First-principles data

formula	space group	case	functional	remark	N(E) within ~0.4 eV of E_F [states/eV per atom]
Sb4SeTe5	Imm2	-	OFR2	-	0.610
ZrCo2BSi	I4mm	-	HISS	-	0.247
NbMo3Se6Te2	P1	-	HSE06+D3(BJ)	doubtful: the cell isn't fully relaxed	0.233
Sc5Se8	C2/m	neutral native Sc interstitial (Sc_i), calculated in a cell of 26 atoms	TASK	-	0.260
Nb4AlC3	P63/mmc	Mg on the Al site (Mg_Al), doped with 25% magnesium	vdW-DF3-opt2	-	0.321
TaW2MoSe8	P-6m2	neutral Mo-on-Se antisite (site 2 of 4), 36-atom cell	r2SCAN+rVV10	-	0.380
Pd5AgSi	P4/mmm	Mg on the Ag site (Mg_Ag), 1-in-4 replacement	DFT-r2SCAN	-	0.466
Pd5Au2Sb	C2/m	neutral Sb vacancy, 32-atom cell	TM	doubtful: the average over energy may be far from the value at the Fermi level itself, and can even change the other way	0.683